Compound & Space group & Case & Functional & Remark & Result \\
\hline
Sr2P2S6 & P21/c & Se on S's site, site 4e at 0.28 0.69 0.96, in the growth that favours it most & r2SCAN with HSE06 band edges & further charges may be stable & formation energy with the Fermi level at midgap 0.02 eV \\
RuIr3O8 & Immm, no. 71 & dilute limit of Al doping & r2SCAN & it replaces Ru; with a chemical potential of -1.47 eV for the replaced atom & solution energy E_sol (elemental solute reference) -6.31 eV \\
Cu2Cd0.25Mg0.75SiSe4 & Pmn21, no. 31 & statistically disordered mixed crystal & r2SCAN & - & cell volume per atom 22.1 Å³ per atom \\
Hf3O3N2 & Cm, no. 8 & Mn substitutional on Hf, 2a (0.73, 0, 0.88) & r2SCAN with HSE06 band edges & - & ZPL position for hole capture by a center of charge -2 2.64 eV; lattice reorganization energy λ (h⁺ capture, initial q = -2) 0.94 eV; average vibrational quantum for hole capture by a center of charge -2 58 meV; lower-bound Huang-Rhys factor for capture of a hole by the defect with charge -2 16.1; classical activation barrier to radiationless hole capture at a centre of charge -2 0.77 eV; luminescence peak if a centre of charge -2 captures a hole radiatively 1.70 eV \\
Na2LuMoO4(PO4) & Ibca & Mg on Na's site, in the growth that favours it most & r2SCAN with HSE06 band edges & further charges may be stable & formation energy with the Fermi level at midgap -0.04 eV \\
normal spinel manganese gallate & - & - & r2SCAN+U & - & Ga–O nearest-neighbor distance 2.00 angstrom; Mn–O nearest-neighbor distance 2.04 angstrom \\
AlZrSbO6 & P42nm & (111) surface, ending in AlO2 over O and Zr & r2SCAN & - & workfunction 7.51 eV \\
Rb2NaAl6F21 & C2, no. 5 & Rb-on-Na antisite & r2SCAN with HSE06 band edges & By its imaginary polar vibration the perfect crystal would distort at 0 K, and these numbers are for the undistorted form & (+/0) charge transition level above the VBM 2.15 eV; (+/0) charge transition level below the CBM 7.41 eV \\